Calculated properties

Be₃ZnSe₄ in No. 215, fluorine substituting for selenium; HSE; E(+/−) - E_VBM 2.25 eV; E_CBM - E(+/−) 1.31 eV